First-principles data

AlBAs2 (space group R3m, #160), neutral vacancy on the aluminum sublattice (site 2 of 2), 72-atom cell, from the pure elements; PET-OMat-S (machine-learned potential); defect formation enthalpy ΔHf: 1.4 eV
Zr3VS8 (space group R-3m, #166), atomically thin sheet, 1 layer; LDA; net spin moment: 0.1 Bohr magnetons per atom
half-Heusler MgPdSb (space group F-43m), Sn substituting for Sb, 7.69% Sn; r2SCAN; lattice parameter a: 6.295 Å; average nearest-neighbor distance at the 4-coordinate dopant site: 2.724 Å; relative change in mean atomic volume: 0.018 %
YMoN3 (space group C2/c, #15); PBEsol; energy at which optical absorption first reaches 10 per micrometre: 2.355 eV; reflectance at 589 nm: 33.36 %; index of refraction at 589 nm: 3.734; k at 589 nm: 0.020; index of refraction at 193 nm: 2.114; k at 193 nm: 1.781
Sc4ZrPd5 (space group P4/mmm, #123); PBEsol; enthalpy of formation: -0.8 eV/atom
ordered Hf0.25Zr0.75Se0.25Te1.75 (space group Pm, #6); rVV10; DOS within ~0.4 eV of EF: 0.299 states/eV per atom
FeCoSn4(100) surface (space group I422, #97), 12.6 Å film; HSE06 (remark: doubtful); E_vac − EF: 4.3 eV
SrNi4Sn2, slab model of the (101) surface, about 8 Å thick; HSE06; theoretical bandgap energy: 0.0 eV
RhNi5In3Sn3 (space group Pmm2, #25), neutral vacancy on the tin sublattice (next to 3 In, 4 Ni and 2 Rh), 24-atom cell, from the pure elements; HSE06 (remark: doubtful: it includes the strain energy of another functional's geometry); defect formation enthalpy ΔHf: 2.2 eV
BaCa2Mg9 (space group C2/m, #12), tin atom occupying a magnesium lattice site (site 2 of 3), 1 in 27; r2SCAN; lattice parameter a: 10.87 Å; b-axis lattice constant: 6.280 Å; cell parameter along the c axis: 10.70 Å; average nearest-neighbor distance at the 6-coordinate dopant site: 3.106 Å; relative change in mean atomic volume: -0.467 %
Ti4CoPt3Si4 (space group Pm), Ni substituting for Pt (site 2 of 3), 1 in 6; PBEsol; DOS within ~0.4 eV of EF: 0.586 states/eV per atom
Ga2SSe2 (space group Cm), (010) surface, 11.3 Å film; HSE12s; theoretical lowest direct bandgap: 2.816 eV